DFT results

RaBi2O6 (P-31m) / SCAN / directional harmonic mean hole mass ⟨1/m_h*⟩⁻¹ 1.827 m_e
C9H10P2 (P21) / rVV10 (remark: doubtful) / directional harmonic mean hole mass ⟨1/m_h*⟩⁻¹ 7.012 m_e
Hg3HfSe2Br6 (P21/c), +3.38% shear strain between [100] and [010] / DFT (r2SCAN) (remark: doubtful) / directional harmonic mean hole mass ⟨1/m_h*⟩⁻¹ 1.736 m_e
HfSnW2O10 (Cm) / DFT (r2SCAN) / directional harmonic mean hole mass ⟨1/m_h*⟩⁻¹ 2.492 m_e
NaNbWO6 (P-421m), +1% biaxial strain in the (001) plane, other dimensions held / GLLB-SC / directional harmonic mean hole mass ⟨1/m_h*⟩⁻¹ 6.236 m_e
ordered Zr0.5Ti0.5O2 (No. 47), ε_[010] = -2.4%, uniaxial / rSCAN / directional harmonic mean hole mass ⟨1/m_h*⟩⁻¹ 2.076 m_e
Br3 Li3 Mo1 O3 (No. 146) / DFT (r2SCAN) (remark: doubtful) / directional harmonic mean hole mass ⟨1/m_h*⟩⁻¹ 0.748 m_e
Ag2 Al1 Br6 Na1 (No. 225) / DFT (PBEsol) (remark: doubtful) / directional harmonic mean hole mass ⟨1/m_h*⟩⁻¹ 1.125 m_e
Cu1 S2 Y1 (No. 115) / DFT (r2SCAN) (remark: doubtful) / directional harmonic mean hole mass ⟨1/m_h*⟩⁻¹ 1.490 m_e
Ag1 K1 O2 (No. 47), biaxial ε_∥ = -1%, (001) plane / TASK / directional harmonic mean hole mass ⟨1/m_h*⟩⁻¹ 1.827 m_e
ordered Cd0.5Zn0.5S (No. 156), biaxial ε_∥ = -2%, (0001) plane / DFT-LDA / directional harmonic mean hole mass ⟨1/m_h*⟩⁻¹ 0.434 m_e / E(ε) − E(0) 6.406 meV/atom / average in-plane stress (tensile positive) -2.432 GPa
Br4 Cl2 Cs2 Ti1 (No. 139) / BLYP (remark: doubtful) / directional harmonic mean hole mass ⟨1/m_h*⟩⁻¹ 1.234 m_e
Cd2HgZnTe4 (Cm), +1.5% shear strain between [001] and [010] / DFT (PBEsol) (remark: doubtful: the gap is so narrow that the bands may be inverted) / directional harmonic mean hole mass ⟨1/m_h*⟩⁻¹ 0.078 m_e
pyrite-type platinum pernitride, biaxial ε_∥ = -0.5%, (111) plane / r²SCAN+rVV10 / directional harmonic mean hole mass ⟨1/m_h*⟩⁻¹ 0.270 m_e / E(ε) − E(0) 0.842 meV/atom / average in-plane stress (tensile positive) -2.765 GPa
I1 K1 Ni1 O6 (No. 149), +2.4% [0001] uniaxial strain, lateral dimensions fixed / vdW-DF-C09 (remark: doubtful) / directional harmonic mean hole mass ⟨1/m_h*⟩⁻¹ 4.251 m_e
C12H12S4 (P21/c) / rVV10 / directional harmonic mean hole mass ⟨1/m_h*⟩⁻¹ 0.903 m_e
Br1 F2 Na1 Sn1 (No. 11), keeping the NaSnF2Cl lattice / TM / directional harmonic mean hole mass ⟨1/m_h*⟩⁻¹ 1.258 m_e
Cd1 I3 Na1 (No. 148), biaxial ε_∥ = +2%, (0001) plane / PBEsol+D3(BJ) / directional harmonic mean hole mass ⟨1/m_h*⟩⁻¹ 1.631 m_e
Ac1 Bi2 K1 Li2 (No. 164) / TASK / directional harmonic mean hole mass ⟨1/m_h*⟩⁻¹ 0.311 m_e
AtIBr2 (Cmc21), at 2 GPa / HSE06+D3(BJ) (remark: doubtful) / directional harmonic mean hole mass ⟨1/m_h*⟩⁻¹ 1.148 m_e
CsInS2 (R-3m), on the lattice of CsScS2 / AK13 / directional harmonic mean hole mass ⟨1/m_h*⟩⁻¹ 0.977 m_e
C14H12O8S4 (No. 2), ε_[001] = -1%, uniaxial / r²SCAN+D4 / directional harmonic mean hole mass ⟨1/m_h*⟩⁻¹ 2.221 m_e
C10H6As4Se4 (No. 69) / SCAN+rVV10 / directional harmonic mean hole mass ⟨1/m_h*⟩⁻¹ 0.641 m_e
C14H8S6 (No. 14), P = 1 GPa / rVV10 / directional harmonic mean hole mass ⟨1/m_h*⟩⁻¹ 2.022 m_e